Calculated properties

[transition-state theory on HSE06-D3(BJ)//r2SCAN+rVV10] a-HfO2 with a surface OH coverage of 6.7 per nm², HfCl4 adsorbed on a full inhibitor layer of benzotriazole (bound by benzotriazole + OH* → C6H4N3* + H2O; 4.2 per nm²), less one molecule per cell,, supercell area of 1.19 nm² (remark: not checked against measurements; it binds more strongly between the inhibitors; one patch of a glass that a learned potential made; rates may be too high at low temperature; with estimated vibrations): activation energy for molecular desorption from the Arrhenius equation at 250 °C = 1.10 eV, log10 k_des (k_des in s⁻¹) for desorption of the intact molecule at 150 °C = 5.8, log10 k_des (k_des in s⁻¹) for desorption of the intact molecule at 250 °C = 8.3, log10 k_des (k_des in s⁻¹) for desorption of the intact molecule at 350 °C = 10.0